Computed values

ordered W₀.₅Mo₀.₅N (P3m1) (at 6 GPa) was studied in PBE, where its D(E) averaged from about 0.2 eV below to about 0.2 eV above EF equals 0.329 states/eV per atom.